First-principles data

formula & symmetry & system & functional & result \\
\hline
SrNdMgTaO$_6$ & Pc & - & DFT-r2SCAN & formation energy from the elements -3.4 eV atom⁻¹ \\
(112) Nb$_3$B$_4$ surface & Immm & - & DFT-r2SCAN & surface energy σ 2.8 J m⁻² \\
LiMgPtAl & F$\bar{4}$3m & - & RPA on RPBE's orbitals, for r²SCAN's lowest face & surface energy γ (RPA) 1.12 J m⁻² \\
spinel ZnGa2O4 & Fd-3m & no spin & DFT-HSE06 & V/N 10 Å³/atom \\
BaSc$_2$Te$_4$ & Pnma & - & the study of doping limits (r²SCAN+rVV10, against HSE06's band edges) & n-type doping limit (E$_{CBM}$ − E$_F$) -0.57 eV; p-type Fermi level limit above E$_v$ -0.66 eV \\
tetragonal spinel cobalt manganite & - & - & r²SCAN+U+rVV10 & G 59 GPa; Young's modulus 157 GPa \\
Y3PdSi3 & C2/m & - & DFT-r2SCAN & V/N 20 Å³/atom \\
Cd$_2$AuAlS$_4$ & I$\bar{4}$2m & - & a fit to the RPA's screening (on r²SCAN's bands) & screening wave vector 1.25 Å⁻¹ \\